Calculated properties

PdSeS in P3m1 by HSE06+D3(BJ) (remark: doubtful: it includes the strain energy of another functional's geometry) → energy of mixing from PdSe2 and PdS2 in the P-3m1 structure 3.199 meV/atom